First-principles data

crystal; symmetry; case; measured; method; remark; result
CuPd2Fe; P4/mmm, no. 123; (110) surface, film thickness 7.7 Å; -; r2SCAN; -; work function Φ 4.7 eV
Ru3CuAl8; Immm; (010) surface, 8.3 Å film; -; PBEsol; -; surface formation energy 1.8 J/m²
Sr2Pt4CuAl3; P-4m2; -; -; MS0; -; density of states N(E) averaged over approximately EF ± 0.4 eV 0.426 states/eV per atom
ordered MoSSe0.5Te0.5; -; I dopant on a S site (site 1 of 2) in a sheet, 1-in-12 replacement; -; HSE06; doubtful: the k-mesh, or the interpolation on it, may be too coarse; work function Φ 3.8 eV
fluorite-type NiSi2; -; (311) surface, film thickness 19.5 Å; NiSi2 (Fm-3m): work function 5.03 eV; HSE06; -; work function Φ 5.0 eV
AuZr; P4/nmm, no. 129; -; -; r2SCAN; -; mean atomic volume 20 Å³/atom
SnFe3Hf2; P63/mmc, no. 194; (10-10) surface, film thickness 8.8 Å; -; MS-B86bl; -; "density of states N(E) averaged over approximately EF ± 0.2 eV 0.700 states/eV per atom; spin polarisation of the electronic states near the Fermi level -16.05 %; largest on-site spin moment 2.595 μ_B"
W2MoCrN4; P-6m2; (11-20) surface, 4.2 Å film; -; PBEsol+DMFT; -; "maximum dynamically screened moment of a d shell in the paramagnetic state 0.905 μ_B; highest instantaneous on-site magnetic moment of the d electrons 2.064 μ_B; m*/m_band 1.542"
ordered Cd0.4Zn0.6S0.6Se0.4; Imm2, no. 44; (100) surface, film thickness 4.0 Å; -; HSE06; -; surface formation energy 0.3 J/m²
Ni4Ru2WVSi10; C2, no. 5; -; -; r2SCAN; -; calculated bandgap 0.0 eV
In4YLa3; P4/mmm, no. 123; neutral antisite In on the La sublattice (8-fold site), 32-atom simulation cell, with respect to the elemental phases; -; r2SCAN; -; formation enthalpy 1.0 eV
SnGa2La2; P4/mbm, no. 127; neutral Sn-site vacancy, 30-atom simulation cell, with respect to the elemental phases; -; HSE06; doubtful: it includes the strain energy of another functional's geometry; formation enthalpy 2.5 eV
Ni8Cu3; C2/m; (100) surface, 7.5 Å film; -; r2SCAN; -; work function Φ 4.6 eV
Al2Co3W; P4/mmm, no. 123; -; -; r2SCAN; -; mean atomic volume 12 Å³/atom
NbPt3Ni8; P3m1; neutral B interstitial, 36-atom cell, from the pure elements; -; r2SCAN; -; formation enthalpy 0.5 eV
RbK2LaBr6; R3; -; -; HSE06; -; "calculated max. energy gap near EF 5.885 eV; calculated energy gap between occupied and unoccupied states 5.885 eV"
PdIn; C2/m; (100) surface, 17.7 Å film; -; r2SCAN; -; surface formation energy 1.4 J/m²
SrCo2Ga2; I4/mmm; -; -; PBEsol; -; "elastic constant C33 84.20 GPa; elastic constant C44 37.49 GPa; Hill-averaged Poisson ratio 0.274; vL (polycrystal) 4.308 km/s; vt (polycrystal) 2.405 km/s; Debye temperature ΘD from the average sound velocity 308.1 K"
ordered CdS0.2Te0.6Se0.2; Pm, no. 6; -; -; PET-OMat-S (machine-learned potential); -; "vt (polycrystal) 1.624 km/s; Debye temperature ΘD from the average sound velocity 169.4 K"
TiSn3S6Se2; P-3m1; neutral S vacancy (site 1 of 3), 36-atom cell, from the pure elements; -; r²SCAN+D3(BJ); doubtful: it includes the strain energy of another functional's geometry; formation enthalpy 1.8 eV
Si3Ge2Sn; I-4m2, no. 119; (100) surface, H-terminated 8.0 Å slab; -; r2SCAN; -; electron affinity 3.5 eV
UCuGe; P-6m2; (11-20) surface, 4.1 Å film; -; LDA+SOC; doubtful: differences from other cells or methods may come from unequal k-meshes, smearings or other settings; "largest on-site spin moment 1.526 μ_B; maximum absolute site-resolved orbital moment m_orb 2.141 μ_B"
TaMoSe4; Cm; sheet, 1 layer; -; PBEsol; -; VBM depth below vacuum 5.4 eV
V5Hf; P2/m, no. 10; -; -; HSE06; -; density of states N(E) averaged over approximately EF ± 0.4 eV 1.088 states/eV per atom
GaFeMn2; F-43m, no. 216; -; -; HISS; -; "density of states N(E) averaged over approximately EF ± 0.2 eV 0.449 states/eV per atom; spin polarisation of the electronic states near the Fermi level -52.84 %; largest on-site spin moment 3.929 μ_B"
AlB2-type TiB2; P6/mmm, no. 191; N dopant on a B site, 1-in-16 replacement; -; rev-vdW-DF2; doubtful: it includes the strain energy of another functional's geometry; ΔE_sub 2.7 eV
Fe3As; P63/mmc, no. 194; -; -; MACE-MPA-0 (machine-learned potential); -; mean atomic volume 12 Å³/atom
AlCrGaInO6; R3, no. 146; -; -; r2SCAN; -; bulk modulus 219 GPa
Sc4SbTe3; I4/mmm, no. 139; (100) surface, film thickness 14.5 Å; -; HSE06; -; density of states N(E) averaged over approximately EF ± 0.2 eV 0.485 states/eV per atom
Zr3GeO8; P-43m, no. 215; -; -; SCAN; -; electron effective mass m* 2.24 m0
WNbS3Se; P21/m, no. 11; -; -; HSE06+D3(BJ); doubtful: it includes the strain energy of another functional's geometry; formation energy -1.0 eV per atom
Ca4MgTe5; R-3m; (11-20) surface, 4.4 Å film; -; HSE06; -; surface formation energy 0.5 J/m²